DFT results

[r²SCAN ΔSCF] alpha-Al2O3 (R-3c, No. 167), interstitial H paired with interstitial H, charge 0, atom: Al with 6 O at 1.90 to 1.96 Å, 2.0 Å from the defect (remark: such values missed their lab check, which had only other elements): Al 2p BE shift vs. pristine crystal = 0.27 eV, Al 2p initial-state CLS vs. defect-free bulk = 0.33 eV, screening contribution to the Al 2p binding-energy shift with respect to the pristine crystal = -0.06 eV